Simulation summary

r2SCAN + T-matrix and Boltzmann transport gives the point defect Al_i in 3C-silicon carbide ([defect] = 1×10²⁰ cm⁻³, q = +3, ignoring scattering from mobile carriers) (remark: this method missed its lab check on dopants that give free carriers; the defect's scattering is probably a little low; may not be converged in the phonon mesh) a lattice thermal conductivity at 300 K (free paths limited by boundaries to 20 nm) of 27.2 W/(m K), a lattice thermal conductivity at 300 K (free paths limited by boundaries to 100 nm) of 61.2 W/(m K) and a lattice thermal conductivity at 300 K (free paths limited by boundaries to 1000 nm) of 129 W/(m K).